Calculated properties

HSE06 predicts that orthorhombic Zr₂SeS₃ (Imm2) has a calculated band gap Eg of 0.87 eV.
HSE06 predicts that triclinic SrGd₁₁Cu₃ZrO₂₄ (P1) has a calculated band gap Eg of 2.19 eV.
HSE06 gives hexagonal Sr₂IrO₄ (P-62m) a calculated band gap Eg of 1.45 eV. In experiments on Sr2IrO4 (I41/acd), the band gap is 0.62 eV (charge gap).
HSE06 gives tetragonal Ge(CN₂)₂ (P-4n2) a calculated band gap Eg of 5.27 eV.
GW (G₀W₀@r2SCAN) gives tetragonal ZnInGaP₄H₄ (I-4) (start: r²SCAN) a calculated band gap Eg of 3.14 eV.
HSE06 gives Rb2CrSe3 (C2/m) a calculated band gap Eg of 1.80 eV.
HSE06 predicts that tetragonal YVO₄ (I4₁/amd) has a calculated band gap Eg of 4.49 eV. In the lab, it shows a band gap of 3.7 eV (phosphor host, Eu activated).
r2SCAN predicts that orthorhombic GeWO₄ (Pnna) has a calculated band gap Eg of 1.67 eV.